Simulation summary

Compound; Space group; System; Functional; Ionization potential [eV]
(1 0 0) GdNO5H2 surface; P21, no. 4; top layer 2 O, then H, from the bulk band edges; HSE; 8.56
Ga2GeS; I-42d; (001) surface, ending in half a plane of Ga over GeS, from the bulk band edges; HSE; 5.09
(0 0 1) kesterite SnZnAg2Te4 surface; -; top layer half a plane of AgZn, then 2 Te, from the bulk band edges; r2SCAN+rVV10; 5.01
(1 1 0) ordered In0.75Al0.25As surface; P-43m, no. 215; top layer InAlAs2, then As, from the bulk band edges; HSE; 5.45